InGaZnO₄ in a low-density amorphous state at 4.75 g/cm³, Zn atom (bonded to 4 O; 3.40 Å from the defect) at an O vacancy holding one H (charge +1; as H on metal; the missing O was bonded to 2 In, 1 Ga and 1 Zn; nearest metals Ga at 2.0 Å, In at 2.0 Å, In at 2.5 Å, Zn at 2.8 Å and Zn at 3.5 Å)
functional: HSE06 on r2SCAN geometries
remark: such values missed their lab check; a learned potential made the glass
quadrupole coupling C_Q of ⁶⁷Zn: 23.5 MHz